First-principles data

1. Ni2SnZn (Fm-3m): DFT (r2SCAN) compression modulus 156 GPa
2. phosphorus (Pmna): r2SCAN+rVV10 solar absorptance at zero transmittance 68 %, T_vis of a 10 nm film 51 %, energy width ΔE of the hyperbolic window 0.00 eV, interband ε2 averaged over 800–2500 nm 2.1
3. Ir5In3 (Cmmm): DFT (r2SCAN) compression modulus 228 GPa
4. AuInS3Sn (Cmcm): DFT (r2SCAN) volume 23.2 A^3/atom
5. Li4MnO6Sb (C2): r2SCAN+SOC magnetocrystalline anisotropy constant 0.038 MJ/m³, MCA energy 0.027 meV per magnetic atom
6. C9H14CuF3O3S (P-1): r2SCAN+rVV10 C24 -1.3 GPa, C25 1.0 GPa, C26 2.3 GPa, C34 -2.5 GPa, C35 1.9 GPa, C36 -1.4 GPa
7. C2H10GaN (C2/c): r2SCAN+rVV10 mean net atomic charge of N from Bader analysis -1.15 e, mean net atomic charge of H from Bader analysis -0.06 e, mean net atomic charge of Ga from Bader analysis 1.20 e, mean net atomic charge of C from Bader analysis 0.29 e
8. C14H8N6O2 (P21/c): hybrid DFT (HSE06) theoretical band-gap energy 2.49 eV
9. OSnTi3 (Pm-3m): DFT (r2SCAN) optical dielectric constant (real part, 633 nm) -8.8, absorptive part ε2 of the complex permittivity for 633 nm light 18
10. CrMoV6 (Cmmm): DFT (r2SCAN) intraband plasma frequency 4.73 eV, root-mean-square Fermi velocity 3.17 ×10⁵ m/s, ρ·λ 7.63 ×10⁻¹⁶ Ω m², smallest intraband plasma frequency 3.30 eV, maximum plasma energy ħω_p 6.13 eV, ρ0λ along the best axis 4.77 ×10⁻¹⁶ Ω m²
11. Fe2PSn (Pmmn): DFT (r2SCAN) minimum Fe–P interatomic distance 2.22 Å, minimum Fe–Sn interatomic distance 2.73 Å
12. In3K3O8Rh (R-3m): DFT (r2SCAN) formation energy -1.64 eV/atom
13. FeNi5V4 (P4/mmm): DFT (r2SCAN) volume 11.5 A^3/atom
14. Au14GaZn (Cmmm): DFT (r2SCAN) lightness in the CIE L*a*b* color space 83, a* coordinate in CIELAB color space 10, color parameter b* 16, CIE 1976 a,b chroma 19
15. Rb2Ca2UO6 (C2/m): DFT (r2SCAN) energy above the convex hull 34 meV per atom, cohesive energy per atom 5.51 eV/atom, crystallographic density Dx 4.79 g/cm³, formation enthalpy with spin-orbit coupling -2.969 eV/atom
16. CaMg12Zn5 (Immm): DFT (r2SCAN) DOS at EF 0.39 per eV per atom
17. EuH2NO5 (P2_1): r2SCAN+rVV10 mean net atomic charge of Eu from Bader analysis 2.19 e, mean net atomic charge of N from Bader analysis 0.91 e, mean net atomic charge of H from Bader analysis 0.60 e, mean net atomic charge of O from Bader analysis -0.86 e
18. Na3LiBe2F8 (P21/c): DFT (r2SCAN) energy above the convex hull 0.0 meV per atom, cohesive energy per atom 4.66 eV/atom, crystallographic density Dx 2.69 g/cm³
19. Hf2Zn2In (Cmmm): DFT (r2SCAN) interband imaginary permittivity ε″ at 3 eV 15, interband imaginary permittivity ε″ at 5 eV 11
20. Mg2Th (Fd-3m): DFT (r2SCAN) shear modulus G 20.7 GPa, E 54.6 GPa, Poisson's ratio 0.32, crystallographic density Dx 5.95 g/cm³, bulk modulus −V(∂P/∂V) 51.2 GPa, universal anisotropy index A^U 0.20
21. O12SbTl2U3 (C2/m): r2SCAN+U electron density-of-states effective mass 15 mₑ, electron effective density of states (Nc) at room temperature 1.5e+21 cm⁻³, splitting between the lowest CB and the next like-spin CB 0.00 eV, energy of the opposite-spin conduction band minimum above the CBM 0.01 eV, density-of-states mass md* for holes 19 mₑ, effective density of states in the valence band at room temperature 2e+21 cm⁻³
22. C20H14I2N4O2 (P-1): r2SCAN+rVV10 electron occupation of the 2p subshell per nitrogen atom 3.6, DOS-weighted average of E − E_VBM over occupied N 2p states -4.85 eV, electron occupation of the 5p subshell per iodine atom 4.7, DOS-weighted average of E − E_VBM over occupied I 5p states -2.49 eV
23. NiTi2S4 (Cm): DFT (r2SCAN) lightness in the CIE L*a*b* color space 69, a* coordinate in CIELAB color space 4, color parameter b* -3, CIE 1976 a,b chroma 5
24. AlCuY2 (Fm-3m): DFT (r2SCAN) minimum Y–Al interatomic distance 3.09 Å, minimum Y–Cu interatomic distance 3.09 Å
25. AuCuMgRh (Pmmm): DFT (r2SCAN) shear modulus G 50.5 GPa, E 136 GPa, Poisson's ratio 0.34, crystallographic density Dx 11 g/cm³, bulk modulus −V(∂P/∂V) 144 GPa, universal anisotropy index A^U 2.9
26. CoSn3Y (I4mm): DFT (r2SCAN) intraband plasma frequency 2.99 eV, root-mean-square Fermi velocity 4.82 ×10⁵ m/s, ρ·λ 29.0 ×10⁻¹⁶ Ω m², smallest intraband plasma frequency 2.67 eV, maximum plasma energy ħω_p 3.14 eV, ρ0λ along the best axis 28.7 ×10⁻¹⁶ Ω m²
27. Se3Sn4Te (Pm): r2SCAN+rVV10 energy above the convex hull 14 meV per atom, cohesive energy per atom 3.47 eV/atom, crystallographic density Dx 6.10 g/cm³, formation enthalpy with spin-orbit coupling -0.405 eV/atom
28. Ba2Cu2O6Rh (C2/m): r2SCAN+U electric field gradient (EFG) Vzz at barium nuclei -2.69 ×10²¹ V/m², EFG asymmetry parameter η at the Ba site 0.47, abs(CQ) for Ba 15.3 MHz, highest pure quadrupole resonance frequency of barium 7.95 MHz, electric field gradient (EFG) Vzz at copper nuclei 3.90 ×10²¹ V/m², EFG asymmetry parameter η at the Cu site 0.85
29. Au4Ba3 (Cmcm): DFT (r2SCAN) 450 nm reflectance 41 %, 550 nm reflectance 50 %, 633 nm reflectance 55 %, 650 nm reflectance 54 %
30. CoGa5 (I4/mcm): DFT (r2SCAN) compression modulus 96 GPa
31. moskvinite KNa2O15Si6Y: DFT (r2SCAN) shear modulus G 38.4 GPa, E 96.8 GPa, Poisson's ratio 0.26, crystallographic density Dx 2.84 g/cm³, bulk modulus −V(∂P/∂V) 64.4 GPa, universal anisotropy index A^U 0.54
32. GaNiU (P-62m): DFT (r2SCAN) highest spin moment in any atom-centred sphere 1.95 μ_B